DFT results

Crystal	Method	Remark	σ of ε(+1/0) over sites [eV]	σ of ε(0/-1) over sites [eV]	σ[ε(+1/0) − E_V] over sites [eV]	σ[ε(0/-1) − E_V] over sites [eV]
nitrogen substituting for oxygen in amorphous InGaZnO4 generated with a cooling rate of 270 K/ps	HSE06	a learned potential made the glass; not checked against measurements, and a related check on crystals missed; a single hole may be bound too weakly	0.39	0.40	0.39	0.38